| Crystal | Space group | System | Functional | Remark | Net magnetic moment [μB/atom] | observed |
|---|---|---|---|---|---|---|
| Fe3PtNi3 | R3m | +1.2% biaxial strain in the (0001) plane | DFT-LDA | - | 1.47 | - |
| CoPt2Ni | #47 | (100)-plane biaxial strain: +1.5% | GGA-PBEsol | - | 0.81 | - |
| MnFeBr4 | - | two-dimensional crystal, uniaxial strain εyy = +4%, y in-plane and ⊥ shortest lattice vector | DFT-LDA | - | 1.50 | - |
| Fe3C (iron carbide) | #62 | (100)-plane biaxial strain: +1.5% | GGA-PBEsol | - | 1.32 | unstrained Fe3C (cementite, Pnma): saturation moment per atom = 1.2 μB (291 K, average per Fe atom at 18 C) |
| La2FeAlO6 | #148 | -4.5% [0001] uniaxial strain, lateral dimensions fixed | GGA-PBEsol | doubtful | 0.10 | - |
| Cs2NaCoF6 | Fm-3m | -1.5% uniaxial strain along [111], other dimensions held | GGA-PBE | - | 0.40 | - |
| Cr2Nb2C3 | #139 | - | r2SCAN meta-GGA | - | 0.46 | - |
| CoCu2 | #225 | - | SCAN | - | 0.68 | - |